Calculations on monoclinic Ag3PbZn4In(AsO4)6 (C2) with DFT (r2SCAN) yield a ΔEf of -1.32 eV per atom. Calculations on triclinic Ag3BiRu2(SO4)6 (P-1) with DFT (r2SCAN) yield a theoretical density of 4.51 g/cc, an energy relative to the most stable decomposition products of 16 meV atom⁻¹ and an atomisation energy per atom of 4.23 eV per atom. Calculations on tetragonal Ni5AlSi (P4/mmm) with DFT (r2SCAN) yield a mean atomic volume of 11.5 Å3/atom. With DFT (r2SCAN), we obtain for triclinic Ag15InSn7TcSe8S16 (P1) a theoretical density of 5.14 g/cc, an energy relative to the most stable decomposition products of 77 meV atom⁻¹ and an atomisation energy per atom of 3.25 eV per atom. Calculations on the point defect He_{i} in monoclinic NiP2 (C2/c) with DFT (r2SCAN) yield a He binding energy (one added atom) of -1.68 eV, a lattice volume expansion due to a single helium interstitial of 9.1 Å³ and a net cell magnetic moment change ΔM for one added He atom of 0.00 μ_B. With DFT (r2SCAN), we obtain for orthorhombic HfTiNbC3 (Imm2) a bulk elastic modulus of 273 GPa. With DFT (r2SCAN), we obtain for trigonal RbCuMo2O8 (P-3) a bulk elastic modulus of 19 GPa. Calculations on tetragonal YZn(PO4)(SO4) (I-4m2) with r2SCAN+U, scaled to measurement yield a r2SCAN+U-derived photon energy of Mn(II) emission of 2.44 eV.